Simulation summary

Formula  Space group  Functional  Wavenumber of the lowest-lying optical phonon at the Brillouin zone centre (negative if imaginary) [cm^-1]
CsK₃Cl₄  R-3m, rhombohedral  PET-OMat-S (machine-learned potential)  40.28
ThGaSi  I-4m2  MACE-MPA-0 (machine-learned potential)  82.48
TiTaGe₂Si₂  F222, orthorhombic  MACE-MPA-0 (machine-learned potential)  119.8
Hg₅Se₂Te₃  C2, monoclinic  DFT (PBE)  20.70
BaSrF₄  R-3m, rhombohedral  DFT-LDA  79.98
TaNb₃AsP₃  Cm, monoclinic  PET-OMat-S (machine-learned potential)  133.5
TiPdSi₂  P2₁/m, monoclinic  PET-MAD-S 1.6 (machine-learned potential)  74.93
CdZnNF  P3m1  SevenNet-0 (machine-learned potential)  52.95
HfTa₂C₃  P-3m1, trigonal  DFT (PBE)  102.4
Ru₂CoCu  Pmmm, orthorhombic  SevenNet-l3i5 (machine-learned potential)  30.29
KYF4  R-3m  DFT (PBE)  87.11
PdNiGe  Amm2, orthorhombic  MACE-MPA-0 (machine-learned potential)  76.57
SnIrO₄  I4₁md, tetragonal  MACE-MPA-0 (machine-learned potential)  100.2
CoNiB₂  P2₁/m, monoclinic  PET-OMat-S (machine-learned potential)  179.7
Lu2Sc3N5  Immm  DFT (PBE)  106.4
TiMnZnPb  Pmm2, orthorhombic  PET-OMat-S (machine-learned potential)  62.31